DFT results

B2GP-PLYP-D3(BJ)//ωB97X-D3(BJ) gives gas-phase negative ion formation via e⁻ + SO2Cl → SO2 + Cl⁻ (remark: not checked against measurements) a thermochemical threshold energy at 0 K of -3.12 eV.
harmonic transition-state theory on rev-vdW-DF2 predicts that dissociation of adsorbed cyclo[CH(CH2CH3)CH2CH2CH2CH2] into cyclo[C(CH2CH3)CH2CH2CH2CH2]* and H* on Rh(111) (remark: this method missed its lab check on barriers) has a log10 of the forward rate constant in s⁻¹ (200 °C) of 4.7, a log10 of the forward rate constant in s⁻¹ (300 °C) of 6.1, a log10 of the forward rate constant in s⁻¹ (400 °C) of 7.0, a log10 of the backward rate constant in s⁻¹ (300 °C, per site at unit coverages) of 7.0 and a log10 of the reaction probability per collision from the gas (300 °C) of -3.0.
r2SCAN+rVV10 gives wurtzite GaN with Zn on 12.5% of the cation sites and compensating vacancies on 4.17% of the N sites (zero stress, single Ga42Zn6N46 SQS, homogeneous polarization switching via the nonpolar h-BN-like phase) (remark: this method missed its lab check; real films switch at far lower fields) an intrinsic coercive field from the path's steepest slope (forward) of 41.7 MV/cm and an intrinsic coercive field from the path's steepest slope (backward) of 39.7 MV/cm.
ωB97M-V//ωB97X-D3(BJ) predicts that the exit-channel complex of the gas-phase MoO2Br2 + SiCl3 → MoO2Br + SiBrCl3 abstraction (multiplicity = 2) (remark: not checked against measurements) has an enthalpy at 298 K relative to the separated reactants of -94.1 kJ/mol.